Computed values

Cu2InAlS4 in I-42m by DFT-r2SCAN → average volume per atom 19.7 Å^3/atom